First-principles data

[DD-RSH-CAM] orthorhombic ordered Mg₀.₅Zn₀.₅O in Pmc2₁, Pt at the Mg position (Pt_Mg), an ordered alloy: nearest-neighbor Pt-O distance (charge state 0) = 2.15 Å, Δr(Pt) from the lattice site, q = 0 = 0.20 Å, nearest-neighbor Pt-O distance (charge state -1) = 2.02 Å, Δr(Pt) from the lattice site, q = -1 = 0.72 Å, nearest-neighbor Pt-O distance (charge state -2) = 2.01 Å, Δr(Pt) from the lattice site, q = -2 = 0.98 Å